Formula	Space group	Method	Result	experiment
bismuth chromite (BiCrO3)	R3c	hybrid DFT (HSE06)	HSE06 mean altermagnetic band splitting 0.051 eV	-
Ni2Co10Fe3ThLa2	C2	DFT (r2SCAN)	magnetization M 1.30 Bohr magnetons per atom	-
aluminium orthophosphate (AlPO4)	P2_1/c	DFT (r2SCAN)	mass density 3.23 g/cm^3; energy relative to competing phases 42 meV atom⁻¹; cohesive energy of the solid 5.87 eV atom⁻¹	AlPO4 (phase not stated): density = 2.59 g/cm³ (288 to 298 K)
AlScY2O6	P2_1/c	DFT (r2SCAN)	compression modulus 196 GPa	-
Cu13Ta4Ni2WS20	P-42m	r2SCAN+rVV10	volume 19.8 A^3/atom	-
In2MgSrO5	P2_1/m	DFT (r2SCAN)	magnetization M 0.00 Bohr magnetons per atom	-
V2Ti2Zn3LiN8	P-4	DFT (r2SCAN)	formation energy -0.94 eV atom⁻¹	-
ZrNaK2SeBrF4	I4mm	SCAN	magnetization M 0.00 Bohr magnetons per atom	-